First-principles data

* Rb2Ge4O7 (space group P-3m1): r2SCAN+SOC valence-band spin splitting Δv 0.00 meV, coefficient α of the SOC-induced valence-band spin splitting 0.00 eV Å, spin-splitting energy ΔE (CB) 0.00 meV, conduction band spin splitting parameter αc 0.00 eV Å
* Al3AuPd2 (space group P4/mmm): r2SCAN ε″ (interband, 0.5 eV) 31, ε″ (interband, 0.75 eV) 11, ε″ (interband, 1 eV) 5.4, ε″ (interband, 1.25 eV) 4.0, ε″ (interband, 1.5 eV) 4.4, ε″ (interband, 2 eV) 14